First-principles data

Task: estimate the rev-vdW-DF2 result for the reaction Ni(CH2CHCH2)* → Ni(CH2CHCH)* + H* on Si-terminated NiSi2(111) (remark: the barrier may be too low, as DFT didn't follow the whole path).
Answer: C-H distance in the transition state (breaking bond) 1.57 Å, magnitude of the transition state's imaginary frequency (rigid slab) 883 cm-1, net Bader charge on the adsorbate in the transition state -0.61 e and zero-point correction to the forward barrier -0.15 eV

Q: What does PBE0-D3(BJ)//ωB97X-D3(BJ) give for the gas-phase ion-pair formation e⁻ + GeCl3(OH) → GeCl3⁺ + OH⁻ + e⁻ (remark: not checked against measurements)?
A: The thermochemical threshold energy at 0 K is 10.92 eV.

Task: estimate the RPBE result for Cu (copper) (Fm$\bar{3}$m, no. 225) (relaxed [111] tensile loading at a fixed hydrostatic pressure of 8 GPa, with the pressurized crystal as the stress and strain reference) (remark: past the first instability in r2SCAN).
Answer: true tensile stress (at 12.5% tensile strain) 20.6 GPa, true tensile stress (at 15% tensile strain) 22.7 GPa, true tensile stress (at 17.5% tensile strain) 24.3 GPa, true tensile stress (at 20% tensile strain) 25.4 GPa, true tensile stress (at 22.5% tensile strain) 26.1 GPa and true tensile stress (at 25% tensile strain) 26.3 GPa

Q: What does DFT-PBEsol give for Ca/O co-doped AlN (8.33% Ca on metal sites, 8.33% O on anion sites) constrained to the flat-layered hexagonal geometry (stress-free, Al$_{44}$Ca$_{4}$N$_{44}$O$_{4}$ SQS supercell, one configuration) (remark: not checked against measurements)?
A: The lattice constant a is 3.342 Å and the lattice constant c is 4.238 Å.

Task: estimate the HSE06 ΔSCF on r²SCAN geometries result for an In atom (neighbours O at 2.07, 2.07, 2.15, 2.15 and 2.29 Å; nearest metal In at 3.24 Å; 2.43 Å from the defect) at an O vacancy (charge +2; the missing O was bonded to 3 In; nearest metals In at 2.4 Å, In at 2.6 Å, In at 2.8 Å, In at 3.8 Å and In at 3.9 Å) in amorphous form of In$_{2}$O$_{3}$ (remark: not checked against measurements; a learned potential made the glass; without the cell's charged background, about 0.2 eV higher per unit of positive charge).
Answer: core-level In 3d binding-energy shift (relative to its element's mean in the defect-free film) 0.35 eV

Q: What does r²SCAN+rVV10//rev-vdW-DF2 give for loss of hydrogen to the surface, cyclo[CH(SiH)CHCHCHCH]* → cyclo[CH(Si)CHCHCHCH]* + H*, on Si-terminated C54-TiSi$_{2}$(111) (remark: the same calculation in rev-vdW-DF2 missed its lab check)?
A: The activation barrier from the adsorbed reactant is 0.47 eV.

Task: estimate the r²SCAN+rVV10 result for an m-Hf$_{0.5}$Zr$_{0.5}$O$_{2}$ (001) slab in vacuum (P21/c, 6 cation layers) (interleaved Hf and Zr planes, top and bottom surfaces each with 2 H$_{2}$O adsorbed per 27 Å² cell) (remark: not checked against measurements; sensitive to the arrangement of H).
Answer: mean cation Bader charge in cation layer 1 (counted from the face with the higher vacuum level) 2.66 e, mean cation Bader charge in cation layer 2 (counted from the face with the higher vacuum level) 2.66 e, mean cation Bader charge in cation layer 3 (counted from the face with the higher vacuum level) 2.66 e, mean cation Bader charge in cation layer 4 (counted from the face with the higher vacuum level) 2.66 e, mean cation Bader charge in cation layer 5 (counted from the face with the higher vacuum level) 2.66 e and mean cation Bader charge in cation layer 6 (counted from the face with the higher vacuum level) 2.66 e

Q: What does DFT (LDA) give for polar orthorhombic (Pca21) HfO$_{2}$ with Ce on 18.8% of the cation sites (cell relaxed to zero stress, single Hf$_{26}$Ce$_{6}$O$_{64}$ SQS, all units switched together through Pbcm, oxygen penetrating the cation planes) (remark: not checked against measurements)?
A: The switching barrier is 146.0 meV per formula unit, the energy of the reversed state relative to the start, with the dopants left in place is 1.6 meV per formula unit and the spontaneous polarization (half the charge switched along c) is 74.6 μC/cm².

Task: estimate the PBE0-D3(BJ)/SMD//B3LYP-D4 with 12 explicit outer waters result for the aqueous-phase conversion of [Sn(OH)(H$_{2}$O)$_{3}$]⁺ to [Sn(OH)$_{2}$(H$_{2}$O)] with release of H$_{2}$O and H⁺ (remark: the same calculation in ωB97M-V/SMD missed its lab check; the method's mean absolute error on like measurements is 2.2 log units).
Answer: pKa at 25 °C 4.1

Task: estimate the r²SCAN + spin-orbit coupling result for 6R-calcium disilicide (R$\bar{3}$m, no. 166) (remark: not checked against measurements).
Answer: Fermi surface area summed over both spins 6.73 Å⁻², mean Fermi velocity 6.51 ×10⁵ m/s and density of states at the Fermi level 0.149 states/(eV atom)

Task: estimate the CCSD(T)//ωB97X-D3(BJ) result for the gas-phase dissociative ionization e⁻ + InH → In⁺ + H + 2 e⁻ (remark: not checked against measurements).
Answer: thermochemical threshold energy at 0 K 8.21 eV

Task: estimate the HSE06-D3(BJ)//r²SCAN+rVV10 result for the reaction O-[C5H13O2Si]* + MoO2Cl2 → O-MoO2Cl* + [C5H13O2Si]Cl at a full inhibitor layer of trimethoxy(propyl)silane (bound by Si(nPr)(OMe)3 + H* → SiC5H13O2* + CH4O; 0.7 per nm²) on methylated a-SiO$_{2}$ slab modeling SiOCH, bearing 2.8 Si-CH$_{3}$ groups and 1.4 OH groups per nm² (A = 1.45 nm² per cell) (remark: not checked against measurements; one patch of a glass that a learned potential made; the slab may have a lower form).
Answer: transition-state energy (relative to the separated reactants) 0.79 eV, activation barrier (from the adsorbed state) 1.34 eV, reaction energy (from the separated reactants to the adsorbed products) -0.19 eV and reaction energy (from the separated reactants to the separated products) 0.58 eV

Task: estimate the transition-state theory on r²SCAN+rVV10 result for the reaction Mo(CO)6 → MoC6O6(NH2)* (in which the surface's Si-N bond parts, with what it took from the surface in brackets) at a full inhibitor layer of acetic acid (bound by AcOH + NH2* → C2H3O2* + NH3; 4.3 per nm²) on amorphous Si3N4 with 4.3 NH2 and 4.3 NH per nm² (1.16 nm² cell, gas at 10 Pa) (remark: not checked against measurements; its edge-sharing tetrahedra may be unusually reactive; one patch of a glass that a learned potential made; the slab has a lower form; with estimated vibrations).
Answer: log10 of the net rate per site in s⁻¹, ignoring competing reactions (150 °C) -13.4, log10 of the net rate per site in s⁻¹, ignoring competing reactions (250 °C) -10.9 and log10 of the net rate per site in s⁻¹, ignoring competing reactions (350 °C) -9.3

Task: estimate the DFT-r2SCAN result for wurtzite Al$_{0.67}$Sc$_{0.33}$N alloyed with Zn and Hf at 2.08% and 2.08% of the cation sites, respectively (stress-free, Al$_{30}$Sc$_{16}$HfZnN$_{48}$ SQS supercell, one configuration) (remark: the same calculation in r2SCAN+rVV10 missed its lab check).
Answer: electromechanical coupling kt² 20.3 %

Q: What does ωB97M-V//ωB97X-D3(BJ) give for gaseous Ni(O2CH)2 (name: bis(formato)nickel) (remark: not checked against measurements; a ground state's spin is unsure)?
A: The vertical ionization energy is 10.87 eV, the adiabatic ionization energy is 9.89 eV, the vertical electron affinity is 1.10 eV and the adiabatic electron affinity is 1.94 eV.

Task: estimate the r²SCAN+rVV10//rev-vdW-DF2 result for the C(CH$_{2}$CH$_{3}$)(O)CHCCHCH ring adsorbed on Ir(211) (remark: the same calculation in rev-vdW-DF2 missed its lab check).
Answer: formation energy (against CH4(g), H2O(g) and H2(g)) 6.66 eV

Q: What does transition-state theory on HSE06-D3(BJ)//r²SCAN+rVV10 give for the reaction SiCl4 → SiCl3* + Cl* on bare Si$_{0.5}$Ge$_{0.5}$(100) in the p(2×2) buckled-dimer reconstruction (10 Pa gas pressure, 1.22 nm² cell) (remark: r2SCAN+rVV10 missed its lab check on sticking probabilities; a lower path may exist; one random arrangement of the alloy; the saddle covers only part of the step; with estimated vibrations)?
A: The Arrhenius activation energy of the reaction from the adsorbed state (250 °C) is 0.48 eV, the log10 of the rate constant of the reaction from the adsorbed state in s⁻¹ (250 °C) is 8.1, the log10 of the reverse rate constant in s⁻¹ (250 °C) is -6.4 and the log10 of the reaction probability per collision (250 °C) is -2.2.

Q: What does HSE06 on r²SCAN+rVV10 geometries give for BaSnO$_{3}$ perovskite (biaxially strained (001) film, ε = +1%, space group P4/mmm) (remark: not checked against measurements)?
A: The theoretical band gap is 2.4 eV.

Q: What does RPBE give for pseudomorphic Pt/Ag(110) (remark: the same calculation in r2SCAN+rVV10 missed its lab check on wetting; two layers have merged into one denser, buckled layer)?
A: The energy per atom to add monolayer 2 from the unstrained bulk metal is -0.19 eV and the energy per atom to add monolayer 3 from the unstrained bulk metal is 0.27 eV.

Q: What does HISS give for O vacancy with added S near the amorphous Al$_{2}$O$_{3}$/amorphous In$_{3}$GaZn$_{2}$O$_{8}$ interface (0.4 Å from interface 1 on the amorphous Al$_{2}$O$_{3}$ side) (remark: one site in one model; the passivant doesn't stay bonded at the defect; its depth differs with its charge; the same calculation in HSE06 missed its lab check)?
A: The transition level above valence band of amorphous In3GaZn2O8 (+4/+2) is 2.02 eV.

Q: What does PBE0-D3(BJ)//ωB97X-D3(BJ) give for the polar dissociation of an isolated IO$_{2}$ molecule to IO⁺ and O⁻ by electron impact (remark: not checked against measurements)?
A: The thermochemical threshold energy at 0 K is 10.71 eV.

Q: What does RPBE//rev-vdW-DF2 give for the (331) surface of PtAl2 (Fm-3m) (outer planes as cut: Pt/Al/Al/Pt at depths of 0.0/0.3/1.0/1.4 Å) (remark: not checked against measurements)?
A: The surface energy (at mid-range chemical potentials) is 1.5 J/m2.

Q: What does r²SCAN+rVV10//rev-vdW-DF2 give for the surface reaction CF$_{3}$_ads → CF$_{2}$_ads + F_ads on single-crystal W(110) (remark: not checked against measurements)?
A: The reaction energy (each species adsorbed separately) is -1.04 eV.

Task: estimate the DFT-HSE06 result for the H interstitial (H$_{\mathrm{i}}$) in AlN (aluminum nitride) (μ$_{tot}$(q = +1) = 0 μB, μ$_{tot}$(q = 0) = 1 μB, q = +1 in a metastable atomic configuration) (remark: one charge is never the lowest (negative U)).
Answer: mass-weighted displacement ΔQ between the charge states (+1/0) 1.93 amu^½ Å and largest displacement of an atom between the charge states (+1/0) 1.00 Å

Q: What does a collision-limit estimate on PBE0-D3(BJ) give for the gas-phase reaction SiF4(NH3) → SiF4 + NH3 (remark: not checked against measurements; at the collision or kT/h limit)?
A: The log10 of an upper bound on the high-pressure rate constant in s⁻¹ (200 °C) is 13.0.

Q: What does DFT-HSE06 give for tetragonal (P42/nmc) ZrO$_{2}$ co-doped with 3.12 at.% La and 3.12 at.% Ta (cation basis) (stress-free, Zr$_{30}$LaTaO$_{64}$ SQS supercell, one configuration) (remark: not checked against measurements)?
A: The shortest edge of the pseudocubic cell is 5.090 Å, the middle edge of the pseudocubic cell is 5.094 Å and the longest edge of the pseudocubic cell is 5.239 Å.

Task: estimate the harmonic transition-state theory on optB88-vdW//rev-vdW-DF2 result for SiCl$_{4}$* → SiCl$_{3}$* + Cl* on the Si-terminated TaSi$_{2}$(10$\bar{1}$2) surface (remark: the same calculation in rev-vdW-DF2 missed its lab check on barriers).
Answer: log10 of the forward rate constant in s⁻¹ (200 °C) 6.5, log10 of the forward rate constant in s⁻¹ (300 °C) 7.5, log10 of the forward rate constant in s⁻¹ (400 °C) 8.2, log10 of the backward rate constant in s⁻¹ (300 °C, per site at unit coverages) -0.8 and log10 of the reaction probability per collision from the gas (300 °C) -4.0

Task: estimate the one-shot HSE06 on r²SCAN+rVV10 orbitals and geometries result for the 10-cation-layer rutile (P42/mnm) TiO$_{2}$(101) slab in vacuum (zero adsorbate coverage) (remark: not checked against measurements; the k-mesh can miss a band edge).
Answer: ionisation energy (mean of both faces) 7.62 eV

Q: What does DFT-r2SCAN give for an In atom (neighbours O at 2.08, 2.12, 2.12, 2.15 and 2.53 Å; nearest metal Ga at 3.07 Å; 4.18 Å from the defect) at an O vacancy (charge +1; the missing O was bonded to 1 In, 1 Ga and 2 Zn; nearest metals Zn at 1.9 Å, Zn at 1.9 Å, In at 2.2 Å, Ga at 2.9 Å and Ga at 3.6 Å) in amorphous In-Ga-Zn oxide (In:Ga:Zn = 1:1:2) (remark: a learned potential made the glass; it may ionize in a larger cell; this form is never the stable one in HSE06)?
A: The net s spin on the atom (in its PAW sphere) is 0.003 electrons, the net p spin on the atom (in its PAW sphere) is 0.001 electrons and the net d spin on the atom (in its PAW sphere) is 0.000 electrons.

Q: What does rev-vdW-DF2 give for CH$_{3}$OH* → CH$_{2}$OH* + H* on EtCp-precovered Ru(0001) (1.9 EtCp/nm²) (in-plane cell area 1.59 nm²)?
A: The C-H distance in the transition state (breaking bond) is 1.47 Å, the magnitude of the transition state's imaginary frequency (rigid slab) is 958 cm-1, the net Bader charge on the adsorbate in the transition state is -0.21 e and the zero-point correction to the forward barrier is -0.15 eV.

Task: estimate the r²SCAN on HSE06 geometries result for substitutional Sb adjacent to a Si vacancy (Sb$_{\mathrm{Si}}$–Va$_{\mathrm{Si}}$) in Si (silicon) (charge 0, spin 1/2, about Cs symmetry, nucleus: Si with 3 Si at 2.36 to 2.50 Å, 3.67 Å from the atom with the most spin, mean of 2 alike) (remark: the ground state is unsure).
Answer: net spin on the atom (in its Voronoi cell) 0.018 electrons

Task: estimate the scalar-relativistic MP2 result for a free pair of neutral iron and iodine atoms (lowest electronic state found, relative to the separated-atom limit) (remark: not checked against measurements; less sure, as one determinant describes the pair poorly).
Answer: interaction energy (1.2 Å apart) 68.28 eV and interaction energy (2.2 Å apart) -1.646 eV